Simulation summary

| crystal | space group | case | functional | remark | result |
|---|---|---|---|---|---|
| silicon-doped HfO2, antipolar orthorhombic phase (Pbca), dopant concentration 6.25% of cation sites | - | clamped to the polar phase's (001) plane at -2% biaxial strain, in its own lowest orientation, one quasi-random Hf30Si2O64 cell | HSE06 on r²SCAN+rVV10 geometries | not checked against measurements | ΔE vs. polar Pca21 film -2.3 meV per formula unit |
| wz-GaN with a cation-site B concentration of 16.7% | - | stress-free, one quasi-random Ga40B8N48 cell, uniform polarization reversal through the layered hexagonal structure | PBEsol | - | half the switched polarization along c 142.1 μC/cm2 |
| gaseous MoCl4(OEt) | - | name: tetrachloro(ethoxo)molybdenum | ωB97M-V without VV10//ωB97X-D3(BJ) | not checked against measurements | mean static electronic polarisability 20.3 Å³ |
| Mo monomer on Al(110) | - | - | transition-state theory on RPBE with r²SCAN+rVV10's prefactor | the same calculation in r2SCAN+rVV10 missed its lab check on barriers; the adatom is metastable, as it's lower once it enters or rearranges the surface | Γ_hop per path in the second easiest direction at 25 °C 2.6e-18 s⁻¹; Γ_hop per path in the second easiest direction at 100 °C 3.1e-12 s⁻¹; Γ_hop per path in the second easiest direction at 250 °C 2.7e-05 s⁻¹; Γ_hop per path in the second easiest direction at 400 °C 0.19 s⁻¹ |
| perovskite SrTiO3 with 2 In for Ti and 1 O vacancy in 8 formula units | - | lowest arrangement found, stress-free, space group P1, pseudocubic axes a ≤ b ≤ c | LDA | not checked against measurements; the cell is polar, so this may be a frozen ferroelectric's response; omits the quantum motion that keeps real SrTiO3 non-polar; includes local shifts around the defects | ionic polarization P_ion (nominal charges) 9.9 μC/cm2 |
| decomposition of surface-bound CH3CH(CH3)CH2C(CH3)CH3 to surface-bound CH3CH(CH3)CHC(CH3)CH3 and hydrogen adatom on Ru(10-15) | - | - | optB88-vdW//rev-vdW-DF2 | the same calculation in rev-vdW-DF2 missed its lab check | E_TS − E_IS, with the adsorbed reactant as initial state 0.09 eV |
| gallium nitride | P63mc, hexagonal | Al_Ga at an a-type edge threading dislocation, Burgers vector 1/3⟨11-20⟩, line along [0001], glide plane (1-100), core structure: 5/7 ring, one defect per 10.4 Å of line | HSE06 on r²SCAN geometries | the same calculation in r2SCAN missed its lab check in Si | defect–dislocation interaction energy at defect charge q = 0, with attraction counted as positive 0.19 eV |
| pristine TiN(100) | - | reaction SiMe2(NMe2)2 → SiMe2(NMe2)* + NMe2* (SiMe2(NMe2)2 = bis(dimethylamino)dimethylsilane), 1.16 nm² cell, gas at 10 Pa | transition-state theory on r²SCAN+rVV10 | this method missed its lab check on sticking probabilities | Arrhenius activation energy at 250 °C, relative to the adsorbed state 0.95 eV; log10 of the prefactor of the reaction from the adsorbed state in s⁻¹ at 250 °C 11.1; log10(k/s⁻¹) from the adsorbed state at 250 °C 1.9; log10 k_r (reverse reaction, k_r in s⁻¹) at 250 °C -0.4; log10 of the forward turnover frequency in s⁻¹ at 250 °C, neglecting the reverse reaction -1.6 |
| reaction Mo(CH3C(CH2)(CH3)N)((CH3)3CN)* → Mo((CH3)3CN)* + CH3C(CH2)(CH3)N* on Mo/N-terminated β-Mo2N(001) | - | - | RPBE//rev-vdW-DF2 | the program warned about an electronic state | E_TS − E_IS, with the adsorbed reactant as initial state 1.70 eV |
| Mo5As4 | I4/m, tetragonal | r2SCAN structure | r²SCAN with spin–orbit coupling | - | mean Fermi velocity v_F 4.30 ×10⁵ m/s |
| gas-phase dissociative ionization e⁻ + Te2 → Te⁺ + Te + 2 e⁻ | - | parent molecule: ditellurium | B2GP-PLYP-D3(BJ)//ωB97X-D3(BJ) | not checked against measurements | thermochemical threshold E_th(0 K) 11.33 eV |
| hydroxylated (0001) surface of α-quartz SiO2 (geminal silanols, 9.7 OH/nm²) | - | ordered monolayer of the aminosilane C8H21NSi (O-H* + R-SiMe2(NMe2) → O-SiMe2R* + HNMe2, R = butyl), 3.25 molecules per nm², 2 per cell | BEEF-vdW on rev-vdW-DF2 geometries | this kind of calculation missed its lab check; such changes were mostly too negative | ΔWF upon coating (vacuum-level offset, band bending not included) -1.18 eV |
| In-Ga-Zn oxide (amorphous, 2:1:2 metal atomic ratio) | - | O atom (bonded to 4 In; to 3 In without the defect; 2.78 Å from the defect) at an O vacancy holding one H (charge -1; as H on metal; the missing O was bonded to 3 In and 1 Ga; nearest metals Ga at 1.6 Å, In at 2.2 Å, In at 2.4 Å, In at 2.5 Å and Ga at 3.4 Å) | r2SCAN | not checked against measurements; a learned potential made the glass; it may ionize in a larger cell; metals trap two of the electrons, and in HSE06 such forms are almost never as stable as charge +1; includes a lasting rearrangement of the glass; without the cell's charged background, about 0.2 eV higher per unit of positive charge; with the core hole its sign may differ | ΔE_B(O 1s, initial state) with respect to the pristine-film O average -0.41 eV; initial-state O 1s core-level binding energy shift relative to the same atom in the defect-free structure 0.34 eV |
| SO2F⁺ formation from gas-phase SO2F2 (e⁻ + SO2F2 → SO2F⁺ + F + 2e⁻) | - | - | CCSD(T)//ωB97X-D3(BJ) | not checked against measurements | thermochemical threshold E_th(0 K) 15.10 eV |
| amorphous Al2O3 with 7.2 OH groups/nm² | - | C atom (bonded to 3 H and Al; one of 2 alike) of intact adsorbed AlHMe2, coverage 0.90 per nm² | PBEsol ΔSCF on r²SCAN+rVV10 geometries | not checked against measurements; one small patch, and a learned potential made the glass; the surface is metastable, as it has a lower form; a bond of the surface opens | core-level C 1s binding-energy shift (relative to C bonded to 3 H and Al in gaseous AlHMe2) -1.48 eV |
| HZO | Pc, monoclinic | silicon substitutional on hafnium next to a silicon substitutional on hafnium (SiHf–SiHf), polar orthorhombic phase, Hf and Zr in alternate (001) planes, charge 0, atom: Si with 5 O at 1.71 to 1.86 Å, part of the defect | HSE06 ΔSCF on r²SCAN geometries | such values missed their lab check; the frozen core may make Si's shifts 10 to 20% too large | Si 2p XPS chemical shift vs. Si on the Hf site (q = 0) -0.20 eV |
| third intermediate in the aqueous cleavage of the Si-Ge bond of Si(OSiH3)3-GeH3 (a cluster model of SiGe under its native oxide) by F⁻ | - | 3 further explicit waters, etchant at 1 mol/L, associative path; at this point: with the bond broken and a new group on the center | B3LYP-D4/C-PCM | - | r(Si–Ge_leaving) 4.269 angstrom; length of the new Si-F bond 1.730 angstrom; bond angle between the newly attached and departing groups 136 degrees |
| reaction SiH2N(C(CH3)(NCH(CH3)2))(CH(CH3)2)* → SiHN(C(CH3)(NCH(CH3)2))(CH(CH3)2)* + H* on Ni/Si-terminated NiSi(010) (axes b < a < c) | - | - | RPBE//rev-vdW-DF2 | - | E_TS − E_IS, with the adsorbed reactant as initial state 0.51 eV |
| the Lu adatom on Lu/Si-terminated CrB-type LuSi(001) | - | ideal cut | RPBE | not checked against measurements; this ideal face wouldn't be stable in equilibrium | E_f^eff at 300 °C (relative to stoichiometric bulk) 1.45 eV |
| W (110), bare | - | reaction [I]* + HfCl4 → Cl* + [I]HfCl3* at a full inhibitor layer of iodoethane (bound by EtI → C2H4* + I* + ½ H2; 2.7 per nm²), less one molecule per cell,, 1.48 nm² cell, gas at 10 Pa | transition-state theory on rev-vdW-DF2//r²SCAN+rVV10 | not checked against measurements; the product can fall back, so it assumes a further step that takes 1 s; the reference layer relaxed to a lower form; with estimated vibrations | log10 of net reaction events per site per second at 150 °C, disregarding competing reactions 3.5; log10 of net reaction events per site per second at 250 °C, disregarding competing reactions 2.9; log10 of net reaction events per site per second at 350 °C, disregarding competing reactions 1.4 |
| Mo (110), bare | - | reaction [C4H10O3P]* + Mo(cht)(CO)3 → [C4H10O3P]Mo(cht)(CO)2* + CO (Mo(cht)(CO)3 = tricarbonyl(cycloheptatriene)molybdenum) at a full inhibitor layer of butylphosphonic acid (bound by BuPO3H2 → PC4H10O3* + ½ H2; 5.9 per nm²), less one molecule per cell,, 1.54 nm² cell, gas at 10 Pa | transition-state theory on optB88-vdW//r²SCAN+rVV10 | not checked against measurements; a structure isn't fully relaxed; from a constrained structure, not a true saddle; the reference layer relaxed to a lower form; with estimated vibrations | Arrhenius activation energy at 250 °C, relative to the adsorbed state 4.69 eV; log10(k/s⁻¹) from the adsorbed state at 250 °C -35.5; log10 of the reaction probability per surface collision at 250 °C -47.3 |
| amorphous InGaZnO4 quenched at 270 K/ps | - | O atom (bonded to 3 In and 1 Ga; 3.34 Å from the defect) at an O vacancy holding one H (charge +1; as H on metal; the missing O was bonded to 2 In and 1 Ga; nearest metals Ga at 1.9 Å, In at 2.3 Å, In at 2.6 Å, Zn at 2.8 Å and In at 3.1 Å) | LAK on r²SCAN geometries | such values missed their lab check; a learned potential made the glass | nuclear quadrupole coupling constant C_Q of ¹⁷O 1.75 MHz |
| first intermediate in the aqueous cleavage of the Si-Si bond of Si(OH)F2-SiH3 (a cluster model of silicon) by F⁻ | - | 3 further explicit waters, etchant at 1 mol/L, associative path; at this point: adduct | ωB97M-V/SMD//B3LYP-D4 | - | WBI(Si–Si_leaving) 0.88; IAO partial charge of the central Si 1.65 e; intrinsic atomic orbital (IAO) charge of the departing silicon 0.25 e |
| single O dopant replacing a host atom 1.2 Å under the Cu(110) surface | - | O relaxes off the site | r²SCAN+rVV10 on rescaled rev-vdW-DF2 geometries | the same calculation in rev-vdW-DF2 missed its lab check on pure metals; metastable, as a structure with a displaced host atom lies lower | reaction energy for substituting O for Cu, consuming H2O(g) and releasing H2(g) and Cu(s) 0.91 eV; impurity segregation energy, E(this site) − E(same site type 3.7 Å deep) -1.69 eV |
| amorphous HfO2 with 6.7 OH/nm² | - | reaction Ru(C6H6)(chd) → Ru(C6H6)* + chd (Ru(C6H6)(chd) = (benzene)(1,3-cyclohexadiene)ruthenium), 1.19 nm² cell | r²SCAN+rVV10 | not checked against measurements; one patch of a glass that a learned potential made | energy change of reaction from isolated reactants to adsorbed products 1.02 eV; reaction energy to the fully separated products, referenced to the separated reactants 1.81 eV; ΔE_des (gaseous product) 0.78 eV |
| 4H-silicon carbide | - | phosphorus substitutional on carbon next to a nitrogen substitutional on carbon (PC–NC), 4H polytype, charge 0, on the C site with 4 Si at 1.89 Å and the C site with 4 Si at 1.88 to 1.90 Å | r2SCAN | such values missed their lab check | mean initial-state C 1s binding energy shift of 2 atoms at 2.7 Å from the defect centre, relative to the pristine crystal 0.18 eV; initial-state C 1s core-level binding energy shift relative to the pristine crystal for an atom 2.8 Å from the defect center -0.15 eV; mean initial-state C 1s binding energy shift of 2 atoms at 4.0 Å from the defect centre, relative to the pristine crystal 0.03 eV; mean initial-state C 1s binding energy shift of 2 atoms at 4.1 Å from the defect centre, relative to the pristine crystal -0.21 eV; initial-state C 1s core-level binding energy shift relative to the pristine crystal for an atom 4.2 Å from the defect center 0.21 eV; initial-state C 1s core-level binding energy shift relative to the pristine crystal for an atom 4.5 Å from the defect center -0.10 eV |
| pair of neutral Ca and As atoms in vacuum | - | lowest electronic state found, classical scattering by the repulsive part of the potential, by centre-of-mass energy | scalar-relativistic ωB97M-V | not checked against measurements | momentum-transfer cross section at 100 eV 3.93 Å²; momentum-transfer cross section at 300 eV 2.31 Å²; momentum-transfer cross section at 1000 eV 1.12 Å²; momentum-transfer cross section at 3000 eV 0.557 Å² |
| ABC-type thermal ALD of RuSi (A = RuF5, B = SiHCl3, C = H2) on the Ru/Si termination of CsCl-type RuSi(110) | - | doses: 10 Pa for 2 s then 100 Pa for 10 s then 100 Pa for 10 s, with 5 s purges | a mean-field microkinetic model on optB88-vdW//rev-vdW-DF2 (worse than guessing on published processes) | this model missed its lab check; some by-products' volatility is assumed; saturation is unsure, as dense layers rebuild the surface; no growth of RuSi; that may be false, as this functional puts deposition too far uphill; the amount may depend on the film's assumed reach; a gap in growth may be false, as a full layer can jam in the model | net areal density of Ru atoms added per cycle at 300 °C 0.047 atoms/nm²; net areal density of Si atoms added per cycle at 300 °C 0.016 atoms/nm² |
| Sn5Rh3Y2 | Cmc21, orthorhombic | r2SCAN structure, axes a < c < b | r²SCAN with spin–orbit coupling | - | ballistic-limit conductance per cross-sectional area, current crossing the (111) plane 0.464 ×10¹⁵ S/m² |
| Pd(110) + 9.3 Cl/nm² (adsorbed on the bare surface) | - | reaction HCl(g) → Cl(surface) + 1/2 H2(g), 0.86 nm² cell | r²SCAN+rVV10 | this method missed its lab check; a rebuilt layer, which a real surface needn't reach; its electronic state is in doubt; r2SCAN+rVV10's magnetism here may be an artefact | ΔE_r averaged over coverage from 0 to this value -0.78 eV |
| C6* (chain) → CCCC* + C2* on Al/Sc-terminated Al3Sc(111) | - | chain-C6: a chain of bare carbon atoms | rev-vdW-DF2 | - | TS bond distance of the cleaving C–C bond 2.04 angstrom; ν‡ (magnitude of the imaginary frequency, fixed slab) 298 cm^-1; ZPE difference between transition state and initial state -0.06 eV |
| niobium trialuminide | I4/mmm, tetragonal | random distribution of niobium vacancies, D022 structure, 12.0 per 100 lattice sites, or 48% of the Nb sites | PBEsol | a cell changed shape, which a film might not allow | closest Nb···Nb contact 3.55 angstrom; shortest Nb–Al distance 2.64 angstrom; closest Al···Al contact 2.50 angstrom |